DFT results

## TiBr4 adsorbed on the bare (110) facet of W, molecularly adsorbed at 0.88 per nm²
r²SCAN+rVV10 results
remark: partly dissociated, with a bond stretched by over 18%; at best metastable, as a reacted form is lower in r2SCAN+rVV10
shortest bond from adsorbate Ti to surface W: 2.55 Å
shortest bond from adsorbate Br to surface W: 2.68 Å
largest change in Br–Ti bond distance upon adsorption: 0.627 Å